Computed values

According to PBEsol on rescaled r²SCAN geometries, a pair of substitutional Ni and S atoms on the Cu sublattice of Cu (copper) (Fm-3m) (3.66 Å pair in a 108-site cell, parent sites 3.57 Å apart, 4 host atoms common to both first shells) (remark: the same calculation in r2SCAN missed its lab check on indium's pairs in Cu and Ag) has a binding energy (positive if they attract) of -0.023 eV.

According to r²SCAN+rVV10, an Cr adatom on monolayer 1H-MoS2 (free-standing, one S vacancy in the upper face) under 2% biaxial tension (remark: this method missed its lab check) has a binding energy (at its deepest site, against the free atom, positive if bound) of 3.07 eV, an energy relative to bulk Cr (at its deepest site) of 0.68 eV and an energy relative to an adatom on the pristine sheet (at its deepest site) of -1.56 eV.

According to RPBE on r²SCAN+rVV10 geometries, one gallium atom on free-standing monolayer 1H-MoTe2 with oxygen in place of one tellurium of the upper face (remark: the same calculation in r2SCAN+rVV10 missed its lab check) has a binding energy (at its deepest site, against the free atom, positive if bound) of 1.27 eV, an energy relative to the free atom (at the transition state for passing through) of 1.24 eV, an energy relative to an adatom on the pristine sheet (at its deepest site) of -0.51 eV and an energy relative to an adatom on the pristine sheet (at the transition state for passing through) of 2.00 eV.

At the RPBE on rescaled r²SCAN geometries level, the Ti-N pair (Ti on Co's site and interstitial N) in Co (Fm-3m) (108-site supercell, 3.92 Å apart, sharing 1 host neighbour, N beside 6 Co) (remark: not checked against measurements) shows a binding energy (positive if they attract) of 0.000 eV.

According to r²SCAN+rVV10, Ca adatom on a free-standing InSe monolayer containing a single top-layer Se vacancy (remark: this method missed its lab check; a lower state that displaces an atom of the sheet isn't counted) has a binding energy (at its deepest site, against the free atom, positive if bound) of 3.31 eV, an energy relative to bulk Ca (at its deepest site) of -1.08 eV and an energy relative to an adatom on the pristine sheet (at its deepest site) of -1.90 eV.

At the PBEsol on rescaled r²SCAN geometries level, the Cl-Cl pair (Cl off-centre on a vacant Ru site) in Ru (P63/mmc) (96-site supercell) (remark: the same calculation in r2SCAN missed its lab check on indium's pairs in Cu and Ag; may include binding to the vacancy beside Cl; the two sharing one site, which wasn't tried, may be lower) shows a binding energy (of the most stable configuration found, positive if they attract) of 1.091 eV.

At the r²SCAN level, the Cu_Mo-N_i pair in Mo (molybdenum) (Im-3m) (108-site cell, d_pair = 1.92 Å, 4 host neighbors in common, CN(N–Mo) = 5) (remark: not checked against measurements; the interaction reaches far, so further shells and periodic images may matter) shows a binding energy (positive if they attract) of 0.806 eV.

At the RPBE on r²SCAN+rVV10 geometries level, one strontium atom on free-standing monolayer 1H-MoS2 with oxygen in place of one sulfur of the upper face (remark: the same calculation in r2SCAN+rVV10 missed its lab check; may not be converged) shows a binding energy (at its deepest site, against the free atom, positive if bound) of 1.33 eV, an energy relative to the free atom (at the transition state for passing through) of 6.70 eV, an energy relative to an adatom on the pristine sheet (at its deepest site) of -0.64 eV and an energy relative to an adatom on the pristine sheet (at the transition state for passing through) of 7.40 eV.

According to RPBE on rescaled r²SCAN geometries, the Ti_Al-N_i pair in Al (aluminium) (Fm-3m) (4.34 Å pair in a 108-site cell, 1 host atom common to both first shells, N–Al coordination number 4) (remark: not checked against measurements; the interaction reaches far, so further shells and periodic images may matter) has a binding energy (positive if they attract) of 0.120 eV.

At the PBEsol on rescaled r²SCAN geometries level, the Si_Al-O_i pair in RuAl (ruthenium monoaluminide) (Pm-3m) (CsCl-type structure, 108-site supercell) (remark: not checked against measurements) shows a binding energy (of the most stable configuration found, positive if they attract) of 0.001 eV.